InNbTi<sub>2</sub> (Fm-3m, no. 225); PBEsol; density: 7.23 g/cm³; states at Fermi level: 0.85 per eV per atom
K<sub>2</sub>O (P-62m, no. 189); r²SCAN+rVV10; density: 2.74 g/cm³; energy above competing phases: 34 meV/atom; cohesive energy: 2.75 eV/atom; vs experiment: K2O (antifluorite, Fm-3m): cohesive energy = 189.2 kcal/mol; K2O (cubic, Fm-3m): density = 2.32 g/cm³ (293 K, listed as specific gravity)
Br<sub>3</sub>CsSi (R3m, no. 160); r²SCAN+rVV10; density: 3.87 g/cm³; energy above competing phases: 139 meV/atom; cohesive energy: 3.14 eV/atom
I<sub>4</sub>SnTl<sub>2</sub> (Pbam, no. 55); r²SCAN+rVV10; density: 5.91 g/cm³; energy above competing phases: 20 meV/atom; cohesive energy: 2.63 eV/atom
Bi<sub>4</sub>Cs<sub>2</sub>Hg<sub>3</sub>Pb (P-4m2, no. 115); r2SCAN; density: 8.55 g/cm³; energy above competing phases: 45 meV/atom; cohesive energy: 1.69 eV/atom; states at Fermi level: 0.56 per eV per atom
cryolite (AlF<sub>6</sub>Na<sub>3</sub>); r2SCAN; density: 3.02 g/cm³; energy above competing phases: -34 meV/atom; cohesive energy: 4.61 eV/atom; vs experiment: density = 2.9 g/cm³ (cryolite, monoclinic)
GaSi2As (R3m); r2SCAN; density: 3.90 g/cm³; energy above competing phases: 50 meV/atom; cohesive energy: 3.94 eV/atom
F<sub>10</sub>Lu<sub>2</sub>Zr (Pmma, no. 51); r2SCAN; density: 4.45 g/cm³; cohesive energy: 5.98 eV/atom
NaO<sub>8</sub>Pa<sub>3</sub> (Pm, no. 6); r²SCAN+rVV10; density: 9.47 g/cm³; cohesive energy: 7.32 eV/atom
BrHf (R-3m, no. 166); rev-vdW-DF2; density: 8.90 g/cm³; energy above competing phases: -101 meV/atom; states at Fermi level: 0.14 per eV per atom
AgO<sub>8</sub>P<sub>2</sub>Tl<sub>5</sub> (P1, no. 1); r²SCAN+rVV10; density: 7.61 g/cm³; energy above competing phases: 37 meV/atom; cohesive energy: 4.39 eV/atom
CaO<sub>6</sub>SrTe<sub>2</sub> (P2<sub>1</sub>/m, no. 11); r2SCAN; density: 4.90 g/cm³; energy above competing phases: 34 meV/atom; cohesive energy: 4.63 eV/atom
HfTa<sub>8</sub> (I4/mmm, no. 139); r2SCAN; density: 16.22 g/cm³; cohesive energy: 7.74 eV/atom; states at Fermi level: 1.40 per eV per atom
CuGeNd<sub>3</sub>O<sub>7</sub> (P6<sub>3</sub>, no. 173); r2SCAN; density: 7.08 g/cm³
GeLi<sub>2</sub>MgS<sub>4</sub> (Pmn2<sub>1</sub>, no. 31); r2SCAN; density: 2.39 g/cm³; energy above competing phases: -2 meV/atom; cohesive energy: 3.77 eV/atom
O<sub>7</sub>PVZr (Pca2<sub>1</sub>, no. 29); r2SCAN; density: 2.89 g/cm³; energy above competing phases: -5 meV/atom; cohesive energy: 6.24 eV/atom